[MACE-MPA-0 (machine-learned potential)] Lu4SiGe3O14 (R-3m): volume = 10.7 Å³/atom
[hybrid DFT (HSE06)] BaGeSb (P-6m2), on the lattice of BaGeAs: electronic DOS in a window of about ±0.2 eV centered on the Fermi energy = 0.436 states/eV per atom